Computed values

| Formula | Space group | System | Functional | Remark | Result |
|---|---|---|---|---|---|
| amorphous InGaZnO4 | - | O atom (bonded to 1 Ga and 2 Zn; 3.25 Å from the defect) at an O vacancy (charge +2; the missing O was bonded to 1 In, 1 Ga and 1 Zn; nearest metals In at 2.2 Å, Ga at 2.4 Å, Zn at 2.7 Å, Zn at 2.8 Å and In at 3.2 Å) | LAK on r2SCAN geometries | such values missed their lab check; a learned potential made the glass | nuclear quadrupole coupling constant C_Q of ¹⁷O 3.97 MHz |
| α-cristobalite SiO2(101) with 4.9 single silanols per nm² | - | O atom (in C12H29HfO4; bonded to H, C and Hf; donating an H bond to O) of reacted Hf(OiPr)4 (turned into C12H29HfO4 (with H from the slab, on O)), coverage 0.61 per nm² | r2SCAN ΔSCF on r2SCAN+rVV10 geometries | not checked against measurements; other products may be lower | core-level O 1s binding-energy shift (relative to O bonded to C and Hf in gaseous Hf(OiPr)4) 2.02 eV; initial-state part of the O 1s shift (relative to O bonded to C and Hf in gaseous Hf(OiPr)4) 1.99 eV; final-state (screening) part of the O 1s shift (relative to O bonded to C and Hf in gaseous Hf(OiPr)4) 0.03 eV |
| Ru(0001) with a quarter monolayer of atomic oxygen adsorbed at hcp hollows in a (2×2) arrangement | - | surface Ru atom (bonded to O and 9 Ru, and to Cl of the adsorbate; 1.1 Å below the adsorbate-free surface's top heavy atom; one of 4 alike) beside reacted SiCl4 (split into Cl2Si (on O and Ru) and 2 × Cl (on Ru)), θ = 0.99 nm⁻² | r2SCAN on r2SCAN+rVV10 geometries | other products may be lower | ground-state QTAIM charge of Ru 0.34 e; Bader charge of Ru with the core hole (hole charge included) 0.02 e; highest minus lowest initial-state Ru 3d5/2 core-level shift (CLS) among like atoms 0.11 eV |
| monoclinic HfO₂ | P2₁/c, No. 14 | F-for-O substitution (FO), charge 0, spin 1/2, on the O site with 3 Hf at a mean 2.08 Å, about C1 symmetry, nucleus: Hf with 7 O at 2.05 to 2.24 Å, 3.38 Å from the atom with the most spin | HSE06 hybrid DFT | hardly checked against measurements for such a metal; the orbital term is left out, and may be large; the isotropic part lacks core polarization | ¹⁷⁷Hf Fermi contact hyperfine interaction 19.2 MHz; dipolar ¹⁷⁷Hf hyperfine coupling constant T (A∥ = a_iso + 2T) -0.97 MHz |
| Al(acac) adsorbed on Mo(110) | - | acac: acetylacetonate | rev-vdW-DF2 | - | minimum adsorbate–surface Al–Mo distance 2.64 Å; minimum adsorbate–surface C–Mo distance 2.26 Å; minimum adsorbate–surface H–Mo distance 2.04 Å; minimum adsorbate–surface O–Mo distance 2.16 Å; internal C-H bond length of the adsorbate 1.16 Å; longest C-C bond length in the adsorbate 1.51 Å |
| amorphous In-Zn-O with In:Zn = 1:1 | - | Zn atom (bonded to 4 O; 3.36 Å from the defect) at an O vacancy (charge 0; the missing O was bonded to 1 In and 3 Zn; nearest metals Zn at 1.5 Å, Zn at 1.7 Å, Zn at 1.7 Å, Zn at 2.7 Å and In at 3.0 Å) | HSE06 on r2SCAN geometries | such values missed their lab check; a learned potential made the glass; it may ionize in a larger cell; includes a lasting rearrangement of the glass; the sign means little, as η is near 1 | ⁶⁷Zn C_Q -18.3 MHz |
| pre-reaction complex in the gas-phase reaction of Al(CH₃)₃ with cyclo[OSiH₂OSiH₂OSiH₂] to give Al(OSiH₂OSiH₂OSiH₂CH₃)(CH₃)₂ | - | singlet; second reactant: a molecular model of a siloxane ring of three Si; surface modeled: silica | ωB97X-D3(BJ) | - | separation of the silicon and carbon atoms between which the reaction forms a bond 3.23 Å; Mayer bond order of the Si–C bond formed in the reaction 0.07 |
| thermal ALD of rhodium on Rh(211) with [RhCl(CO)₂]2 as the precursor and O₃ as the co-reactant | - | doses: 10 Pa for 2 s then 100 Pa for 10 s, with 5 s purges | a mean-field microkinetic model on optB88-vdW//rev-vdW-DF2 (worse than guessing on published processes) | this model missed its lab check; every site acts as a step edge in the model; the model has no sink for the precursor's carbon, so any that stays limits growth; saturation is unsure, as dense layers rebuild the surface; no growth of Rh, with solid RhO2 favoured; that may be false, as this functional puts deposition too far uphill | net Rh loading per cycle at T = 100 °C 0.00 atoms/nm² |
| diamond cubic Si | - | substitutional Sc atom (ScSi), ground-state structure at each charge state q | HSE06 hybrid DFT | - | formation enthalpy change ΔH_f of the defect (q = +1, E_F = E_VBM) at -1.5% hydrostatic volumetric strain 31 meV; formation enthalpy change ΔH_f of the defect (q = +1, E_F = E_VBM) at +1.5% hydrostatic volumetric strain -56 meV; change in defect formation energy at -2% biaxial strain in the (001) plane, most favorable orientation, charge state +1, Fermi level at the VBM 73 meV; change in defect formation energy at -1% strain under uniaxial stress along [110] for charge state +1, most favorable orientation, Fermi level at the VBM 2 meV; change in defect formation energy at +1% strain under uniaxial stress along [110] for charge state +1, most favorable orientation, Fermi level at the VBM -51 meV |
| SiH3 adsorbed on Ni/Si-terminated NiSi(111) precovered with 1.9 (Cp) per nm² | - | 1.54 nm² cell | rev-vdW-DF2 | this method missed its lab check on clean surfaces; the clean surface's cell may differ in width | change in adsorption energy relative to the clean surface (positive = weaker binding) -0.02 eV |